Computed values

Task: estimate the OFR2 result for Ta3W2Mo3 [Immm, no. 71] (+0.8% uniaxial strain along [010]).
Answer: density of states N(E) averaged over approximately E_F ± 0.2 eV 0.472 states/eV per atom

Task: estimate the PBEsol+SOC result for LaIr2Zn2 [I4/mmm, no. 139] (+1.8% shear strain between [100] and [001]).
Answer: density of states N(E) averaged over approximately E_F ± 0.2 eV 0.499 states/eV per atom